First-principles data

[HSE06] tetragonal Pt2CuTi3 (P4/mmm): theoretical electronic band gap = 0.00 eV